Computed values

DFT-PBEsol run on AlSi2Zr2 (space group C2/c) finished: mean atomic volume = 17 Å^3/atom
DFT-r2SCAN run on CoNbTi2 (space group Cmmm) finished: mean atomic volume = 15 Å^3/atom